When BDyO3 (#15) is calculated with hybrid DFT (HSE06) (remark: 4f levels left out), the theoretical E_gap is 7.30 eV.
When Sr2CuZnO4 (P4/mmm) is calculated with DFT (r2SCAN), the magnetic moment per atom is 0.00 μ_B/atom.
We ran hybrid DFT (HSE06) on RbInSe2 (I-4m2) and found that its theoretical E_gap is 1.91 eV.
We ran r2SCAN+U on LiO6RuW (#113) and found that its formation energy from the elements is -1.84 eV/atom.
We ran r2SCAN+U on F6ScV (#74) and found that its density is 2.32 g/cm^3 and its signed distance to the hull of all other phases (positive above) is 24 meV atom⁻¹.
We ran DFT-PBE on Ni2Si (#62) and found that its density is 7.29 g/cm^3, its signed distance to the hull of all other phases (positive above) is -44 meV atom⁻¹, its E_coh is 5.24 eV/atom and its N(E_F) is 0.51 per eV per atom. Experiment gives it a density of 7.2 g/cm³ (290 K).
We ran DFT (r2SCAN) on MnPdGa4 (P4/nbm) and found that its volume is 16.4 Å³/atom.
We ran r2SCAN+U on NiO6RhSr2 (#225) and found that its density is 5.98 g/cm^3 and its signed distance to the hull of all other phases (positive above) is 6 meV atom⁻¹.